r²SCAN+rVV10 predicts that a surface Ga atom (bonded to 4 O, and to F of the adsorbate; 0.9 Å below the adsorbate-free surface's top heavy atom) beside reacted XeF2 (split into Xe (on Zn) and 2 × F (on Ga)) on bare amorphous InGaZnO4 (coverage 0.86 per nm²) (remark: one small patch, and a learned potential made the glass; other products may be lower) has a Ga-O bond length (min) of 1.87 Å, a maximum bond distance r_max(Ga–O) of 2.14 Å and a bond length between surface Ga and adsorbate F of 1.74 Å.